At the r2SCAN level, θ-CuAl2 (112)[1-10] STGB containing S substituted for Al (GB solute coverage = 1.21 atoms nm⁻²) (remark: not checked against measurements; may include another fault beside the boundary; a lower structure may exist) shows a segregation energy from the same sort of site in bulk CuAl2 (negative if bound) at the most stable site of -0.43 eV.